Computed values

DFT-PBEsol run on LiTiFePt (F-43m) finished: magnetic moment = 0.2 μ_B/atom
rev-vdW-DF2 run on Ba8Sr6Ir (R-3) finished: average DOS within approximately ±0.4 eV of the Fermi level = 1.324 states/eV per atom
optB88-vdW run on NbCuSn (Pnma) finished: average DOS within approximately ±0.4 eV of the Fermi level = 0.340 states/eV per atom
HSE03 run on TaPtZn2 (P4mm) finished: average DOS within approximately ±0.4 eV of the Fermi level = 0.278 states/eV per atom
DFT-r2SCAN run on CrCoP (Pnma), Se substitutional on P, 1 out of 8 finished: average DOS within approximately ±0.4 eV of the Fermi level = 0.832 states/eV per atom, spin polarization ratio near the Fermi energy = 34.62 %, total spin moment m_s of the cell = 20.96 μB, largest on-site spin moment = 2.596 μB
DFT-HSE06 run on MnAuCu6 (P-6m2) (remark: not the ground state) finished: average DOS within approximately ±0.4 eV of the Fermi level = 0.261 states/eV per atom, spin polarization ratio near the Fermi energy = 0.82 %, largest on-site spin moment = 4.415 μB
vdW-DF-cx run on HfCuGe2(100) (P4/nmm), 9.4 Å slab (remark: doubtful: it includes the strain energy of another functional's geometry) finished: surface energy per unit area = 2.1 J m-2
r2SCAN+SOC run on Pt3Pd3Ge2Si (P-6) finished: enthalpy of formation = -0.5 eV atom⁻¹